First-principles data

- tetragonal BaCa4Pd5 [P4/mmm]: r2SCAN Ba 5d projected DOS at the Fermi level (states/eV per Ba atom) 0.29, Ca 3d projected DOS at the Fermi level (states/eV per Ca atom) 0.23, Pd 4d projected DOS at the Fermi level (states/eV per Pd atom) 0.11
- monoclinic PdPt6Cu5 [P2/m]: r2SCAN Pd 4d projected DOS at the Fermi level (states/eV per Pd atom) 1.31, Pt 5d projected DOS at the Fermi level (states/eV per Pt atom) 0.92, Cu 3d projected DOS at the Fermi level (states/eV per Cu atom) 0.38
- orthorhombic HfZr2IrAu2In3 [Amm2]: r2SCAN Hf 5d projected DOS at the Fermi level (states/eV per Hf atom) 0.82, Zr 4d projected DOS at the Fermi level (states/eV per Zr atom) 0.95, Ir 5d projected DOS at the Fermi level (states/eV per Ir atom) 0.29, Au 5d projected DOS at the Fermi level (states/eV per Au atom) 0.098, In 5s projected DOS at the Fermi level (states/eV per In atom) 0.009, In 5p projected DOS at the Fermi level (states/eV per In atom) 0.23
- tetragonal Ba2RhPt4Sb3 [P-4m2]: r2SCAN Ba 5d projected DOS at the Fermi level (states/eV per Ba atom) 0.39, Rh 4d projected DOS at the Fermi level (states/eV per Rh atom) 1.40, Pt 5d projected DOS at the Fermi level (states/eV per Pt atom) 0.40, Sb 5s projected DOS at the Fermi level (states/eV per Sb atom) 0.045, Sb 5p projected DOS at the Fermi level (states/eV per Sb atom) 0.46